Computed values

According to revTPSS, Al₂Sn₂Se₃S (Fmm2) (remark: doubtful: it includes the strain energy of another functional's geometry) has an energy of mixing from AlSnS2 and AlSnSe2 in the I4/mcm structure of -1.367 meV/atom.